Computed values

Formula; Method; Remark; Work of separation (WoS) [J/m²]
P63/mmc PtSb(10-11) on Pn-3m SiC2N4(100); r2SCAN+rVV10; this method failed a lab check: work of separation; 0.83